Calculated properties

We ran PET-OMat-S (machine-learned potential) on Pd3AuSn6 (R-3m) and found that its elastic stiffness c44 is 22.99 GPa, its VRH Poisson's ratio is 0.401, its longitudinal wave velocity of the polycrystalline aggregate is 3.339 km/s, its S-wave velocity of the polycrystalline material is 1.358 km/s and its θ_D from elastic constants is 161.1 K.

When CdCr2SnO6 (R3) is calculated with DFT-PBEsol, the elastic stiffness c44 is 85.63 GPa, the maximum atom-resolved spin moment is 2.534 μ_B, the VRH Poisson's ratio is 0.311, the longitudinal wave velocity of the polycrystalline aggregate is 6.658 km/s, the S-wave velocity of the polycrystalline material is 3.484 km/s and the θ_D from elastic constants is 523.3 K.

We ran SevenNet-l3i5 (machine-learned potential) on Cu2InGaO4 (R-3m) and found that its elastic stiffness c44 is 26.45 GPa, its VRH Poisson's ratio is 0.362, its longitudinal wave velocity of the polycrystalline aggregate is 5.689 km/s, its S-wave velocity of the polycrystalline material is 2.647 km/s and its θ_D from elastic constants is 379.8 K.

When MgAgP (P4/nmm) is calculated with DFT (r2SCAN), the elastic stiffness c44 is 39.89 GPa, the VRH Poisson's ratio is 0.310, the longitudinal wave velocity of the polycrystalline aggregate is 5.138 km/s, the S-wave velocity of the polycrystalline material is 2.697 km/s and the θ_D from elastic constants is 344.8 K.

When AuPb (P63/mmc) (keeping the AuSn lattice) is calculated with PET-OMat-S (machine-learned potential), the elastic stiffness c44 is 29.05 GPa and the VRH Poisson's ratio is 0.430.

When BaScB2O6 (R-3) is calculated with SevenNet-0 (machine-learned potential), the elastic stiffness c44 is 19.20 GPa, the VRH Poisson's ratio is 0.338, the longitudinal wave velocity of the polycrystalline aggregate is 5.293 km/s, the S-wave velocity of the polycrystalline material is 2.619 km/s and the θ_D from elastic constants is 366.4 K.

When TaNbPd (P4/nmm) is calculated with PET-OMat-S (machine-learned potential), the elastic stiffness c44 is 49.95 GPa, the VRH Poisson's ratio is 0.369, the longitudinal wave velocity of the polycrystalline aggregate is 4.511 km/s, the S-wave velocity of the polycrystalline material is 2.053 km/s and the θ_D from elastic constants is 266.7 K.

When Au8Li (I4/mmm) (keeping the Pt8Li lattice) is calculated with MACE-MPA-0 (machine-learned potential), the elastic stiffness c44 is 81.92 GPa, the VRH Poisson's ratio is 0.412, the longitudinal wave velocity of the polycrystalline aggregate is 4.258 km/s, the S-wave velocity of the polycrystalline material is 1.646 km/s and the θ_D from elastic constants is 224.6 K.